Relaxed structures from a DFT study of Zn on Ga's site next to interstitial H in GaAs (F-43m)

They can include metastable forms, forms that only their symmetry keeps from distorting, and reference structures, such as a clean host or a free molecule. Many lattices were held, and may come from another functional. Learned potentials proposed many of the starting structures, and made any amorphous part.

A supercell with the defect (108 As, 107 Ga, 1 H and 1 Zn atoms), relaxed in r2SCAN:
217
Lattice="0 0 -17.0037 17.0042 0 0 0 -17.0043 0" pbc="T T T"
Ga -0.002 -17.001 -17
Ga 2.836 -8.505 -17.001
Ga 8.505 -8.504 -17.001
Ga 5.671 -5.668 -16.999
Ga 17.002 -5.667 -17.001
Ga 2.835 -2.832 -16.999
As 1.419 -15.591 -15.591
As 7.086 -15.587 -15.587
As 12.752 -15.587 -15.587
As 4.253 -12.755 -15.589
As 9.919 -12.754 -15.587
As 15.585 -12.754 -15.588
As 1.416 -9.92 -15.587
As 7.088 -9.921 -15.589
As 12.752 -9.921 -15.588
As 4.252 -7.085 -15.587
As 9.915 -7.084 -15.59
As 15.586 -7.086 -15.587
As 1.417 -4.25 -15.587
As 7.086 -4.25 -15.586
As 12.752 -4.25 -15.588
As 4.253 -1.416 -15.586
As 9.919 -1.417 -15.587
As 15.585 -1.415 -15.589
Ga 5.669 -14.171 -14.17
Ga 11.337 -14.17 -14.169
Ga 17.001 -14.183 -14.182
Ga 2.837 -11.339 -14.173
Ga 8.502 -11.338 -14.169
Ga 14.172 -11.335 -14.167
Ga 5.674 -8.505 -14.175
Ga 11.325 -8.506 -14.181
Ga 16.999 -8.508 -14.168
Ga 2.833 -5.67 -14.171
Ga 8.503 -5.668 -14.169
Ga 14.169 -5.666 -14.172
Ga 5.669 -2.834 -14.169
Ga 11.336 -2.834 -14.17
Ga 17.002 -2.83 -14.175
Ga 2.836 0 -14.17
Ga 8.503 0 -14.17
Ga 14.168 0 -14.169
As 4.253 -15.589 -12.754
As 9.919 -15.587 -12.754
As 15.585 -15.588 -12.754
As 1.422 -12.778 -12.778
As 7.085 -12.754 -12.754
As 12.753 -12.753 -12.753
As 4.259 -9.919 -12.761
As 9.918 -9.921 -12.754
As 1.415 -7.087 -12.758
As 7.086 -7.086 -12.755
As 12.73 -7.081 -12.776
As 4.25 -4.251 -12.754
As 9.918 -4.249 -12.754
As 15.587 -4.244 -12.76
As 1.416 -1.416 -12.755
As 7.086 -1.417 -12.753
As 12.752 -1.417 -12.754
As 15.585 -9.921 -12.749
Ga 0.024 -11.363 -11.362
Ga 2.828 -8.515 -11.351
Ga 14.146 -8.48 -11.36
Ga 2.837 -14.174 -11.338
Ga 8.502 -14.17 -11.337
Ga 14.172 -14.168 -11.334
Ga 5.668 -11.338 -11.337
Ga 11.339 -11.335 -11.334
Ga 8.503 -8.503 -11.337
Ga 5.67 -5.669 -11.34
Ga 11.334 -5.666 -11.337
Ga 16.991 -5.677 -11.349
Ga 2.834 -2.832 -11.34
Ga 8.503 -2.834 -11.338
Ga 14.169 -2.835 -11.337
Ga 0 0 -11.337
Ga 5.67 0 -11.338
Ga 11.337 -0.001 -11.338
As 1.445 -9.959 -9.961
As 15.55 -7.061 -9.956
As 1.416 -15.587 -9.921
As 7.088 -15.589 -9.921
As 12.752 -15.588 -9.921
As 4.259 -12.761 -9.919
As 9.918 -12.754 -9.921
As 15.585 -12.748 -9.921
As 7.084 -9.92 -9.92
As 12.757 -9.921 -9.921
As 4.252 -7.093 -9.927
As 9.919 -7.086 -9.92
As 7.086 -4.25 -9.921
As 1.408 -4.249 -9.927
As 12.746 -4.244 -9.919
As 4.252 -1.416 -9.921
As 9.917 -1.415 -9.921
As 15.587 -1.417 -9.92
Zn 16.683 -8.832 -8.827
Ga 2.836 -17.001 -8.504
Ga 8.506 -17.001 -8.504
Ga 5.674 -14.176 -8.504
Ga 11.324 -14.183 -8.505
Ga 16.998 -14.169 -8.508
Ga 2.827 -11.351 -8.516
Ga 14.145 -11.361 -8.479
Ga 8.502 -11.338 -8.502
Ga 5.672 -8.5 -8.5
Ga 11.338 -8.508 -8.507
Ga 8.505 -5.667 -8.504
Ga 14.157 -5.677 -8.515
Ga 2.908 -5.593 -8.541
Ga 0.002 -2.83 -8.5
Ga 5.692 -2.811 -8.506
Ga 11.331 -2.83 -8.504
Ga 14.169 0 -8.502
H 0.737 -7.728 -7.755
As 4.252 -15.587 -7.085
As 9.915 -15.591 -7.083
As 15.586 -15.587 -7.086
As 1.415 -12.757 -7.087
As 7.086 -12.755 -7.086
As 12.729 -12.777 -7.081
As 15.547 -9.958 -7.059
As 4.252 -9.928 -7.094
As 9.919 -9.92 -7.086
As 7.088 -7.085 -7.085
As 12.748 -7.087 -7.087
As 9.919 -4.25 -7.085
As 4.288 -4.214 -7.076
As 15.579 -4.249 -7.093
As 1.417 -1.413 -7.085
As 7.095 -1.407 -7.082
As 12.751 -1.416 -7.086
As 1.627 -6.872 -6.874
Ga 5.671 -17 -5.667
Ga 17.002 -17.001 -5.666
Ga 2.832 -14.171 -5.67
Ga 8.503 -14.17 -5.667
Ga 14.168 -14.173 -5.665
Ga 16.99 -11.351 -5.676
Ga 5.67 -11.34 -5.668
Ga 11.333 -11.338 -5.665
Ga 8.505 -8.504 -5.667
Ga 14.156 -8.515 -5.675
Ga 5.683 -5.666 -5.665
Ga 11.335 -5.67 -5.669
Ga 2.838 -2.818 -5.665
Ga 8.507 -2.832 -5.667
Ga 14.166 -2.832 -5.668
Ga 11.336 0 -5.667
Ga 2.904 -8.544 -5.597
Ga 16.966 -5.592 -5.593
As 1.417 -15.587 -4.25
As 4.25 -12.754 -4.252
As 7.086 -9.92 -4.251
As 9.919 -7.085 -4.25
As 12.752 -4.252 -4.252
As 15.586 -1.416 -4.25
As 7.086 -15.586 -4.249
As 12.752 -15.589 -4.249
As 9.917 -12.754 -4.249
As 15.587 -12.761 -4.244
As 1.408 -9.928 -4.25
As 12.745 -9.919 -4.244
As 4.285 -7.078 -4.217
As 15.579 -7.093 -4.25
As 1.427 -4.213 -4.214
As 7.09 -4.248 -4.247
As 4.255 -1.411 -4.247
As 9.92 -1.416 -4.249
Ga 2.835 -17 -2.832
Ga 5.669 -14.169 -2.833
Ga 11.336 -14.171 -2.833
Ga 17.002 -14.176 -2.829
Ga 2.833 -11.34 -2.832
Ga 8.502 -11.338 -2.833
Ga 14.169 -11.338 -2.834
Ga 0.002 -8.5 -2.83
Ga 5.69 -8.507 -2.812
Ga 11.331 -8.505 -2.829
Ga 2.837 -5.666 -2.819
Ga 8.507 -5.668 -2.832
Ga 14.166 -5.669 -2.832
Ga 5.671 -2.832 -2.831
Ga 11.337 -2.834 -2.833
Ga 17 -2.81 -2.81
Ga 8.503 0.001 -2.833
Ga 14.168 0 -2.833
As 4.253 -15.586 -1.416
As 9.919 -15.587 -1.416
As 15.585 -15.589 -1.415
As 1.416 -12.755 -1.416
As 7.085 -12.754 -1.417
As 12.752 -12.754 -1.417
As 4.251 -9.921 -1.416
As 9.917 -9.921 -1.415
As 15.587 -9.919 -1.418
As 1.417 -7.085 -1.414
As 7.094 -7.082 -1.408
As 12.751 -7.086 -1.416
As 15.586 -4.25 -1.416
As 4.255 -4.248 -1.412
As 9.92 -4.25 -1.416
As 1.42 -1.407 -1.407
As 7.086 -1.416 -1.416
As 12.753 -1.417 -1.417
Ga 2.835 -14.17 0
Ga 8.503 -14.17 0.001
Ga 14.168 -14.17 0
Ga 0 -11.338 0
Ga 5.669 -11.338 0
Ga 11.337 -11.338 0
Ga 14.169 -8.503 0.001
Ga 11.336 -5.668 0.001
Ga 8.503 -2.834 0.001
Ga 14.168 -2.834 0.001
Ga 5.669 0.001 0.001
Ga 11.336 0 0.001
